Mo₅Ta(010) (space group Cmmm, #65), 20.2 Å thick layer; DFT (PBE) (remark: doubtful); DOS near EF (about ±0.2 eV) 0.699 states/eV per atom
ordered Hf₀.₅Zr₀.₅(112̄0) (space group P6̄m2, #187), 9.7 Å thick layer; DFT-LDA (remark: doubtful); DOS near EF (about ±0.2 eV) 0.963 states/eV per atom